Simulation summary

Q: What does r2SCAN + SOC give for negative charge carriers (e⁻) in LaAlTeO6 (space group P-31c)?
A: The Seebeck coefficient at 300 K and a carrier concentration of 1e+18 cm⁻³ is -452 μV/K, the Seebeck coefficient at 300 K and a carrier concentration of 1e+19 cm⁻³ is -259 μV/K, the Seebeck coefficient at 300 K and a carrier concentration of 1e+20 cm⁻³ is -101 μV/K and the Seebeck coefficient at 300 K and a carrier concentration of 1e+21 cm⁻³ is -25 μV/K.

Task: estimate the r2SCAN+U result for double perovskite Sr2MnMoO6 (space group P2_1/c).
Answer: high-frequency edge of the phonon DOS 765 cm^-1, phonon band center 304 cm^-1, equivalent Debye temperature for the first phonon frequency moment 583 K, maximum phonon gap 75 cm^-1, vibrational zero-point energy 56.5 meV atom⁻¹ and specific heat capacity at constant volume cV (T = 298 K) 0.481 J g⁻¹ K⁻¹

Q: What does r2SCAN+rVV10 give for Nb2S9 (space group P-1) (at 300 K)?
A: The phonon frequency at which cumulative κ_lat reaches 50% of the total is 38 cm^-1 and the phonon frequency at which cumulative κ_lat reaches 90% of the total is 105 cm^-1.

Q: What does r²SCAN give for cupric tungstate (CuWO4) (space group P-1) (temperature: 600 K)?
A: The phonon thermal conductivity along the a axis is 2.6 W m⁻¹ K⁻¹, the lattice contribution to the b-axis thermal conductivity is 2.4 W m⁻¹ K⁻¹ and the κph ∥ c is 2.6 W m⁻¹ K⁻¹.

Task: estimate the r2SCAN+rVV10 result for α-divanadium pentoxide (space group Pmmn) (temperature: 300 K).
Answer: phonon thermal conductivity along the a axis 11 W m⁻¹ K⁻¹, lattice contribution to the b-axis thermal conductivity 6.5 W m⁻¹ K⁻¹ and κph ∥ c 3.9 W m⁻¹ K⁻¹
Experiment gives it a thermal conductivity of 4.4 W/(m K) (298 K).

Task: estimate the r2SCAN+U result for cobalt metastannate (CoSnO3) (space group R3c) (temperature: 600 K).
Answer: percentage ratio of third-order to harmonic forces under classical thermal sampling 21, four-phonon scattering as a percentage of all scattering of heat-carrying phonons 9 and wave-like tunneling share of κL in percent 8

Q: What does r²SCAN give for alpha-NaTiO(PO4)?
A: The phonon free energy at 50 K is 84 meV atom⁻¹, the phonon free energy at 100 K is 83 meV atom⁻¹, the phonon free energy at 200 K is 75 meV atom⁻¹, the phonon free energy at 298 K is 61 meV atom⁻¹, the phonon free energy at 600 K is -14 meV atom⁻¹ and the phonon free energy at 1000 K is -167 meV atom⁻¹.

Task: estimate the HSE06 + SOC result for negative charge carriers (e⁻) in BaPt2S4 (space group P2_1/m).
Answer: Seebeck coefficient at 900 K and a carrier concentration of 1e+18 cm⁻³ -669 μV/K, Seebeck coefficient at 900 K and a carrier concentration of 1e+19 cm⁻³ -471 μV/K, Seebeck coefficient at 900 K and a carrier concentration of 1e+20 cm⁻³ -274 μV/K and Seebeck coefficient at 900 K and a carrier concentration of 1e+21 cm⁻³ -96 μV/K